DFT results

At the AM05 level, Ga2BiO5 in C2/c, No. 15 shows a density of states within about 0.4 eV of the Fermi level of 0.283 states/eV per atom.

According to rev-vdW-DF2, IrSb3Se3S5 in Cm, No. 8 has a density of states within about 0.4 eV of the Fermi level of 0.400 states/eV per atom.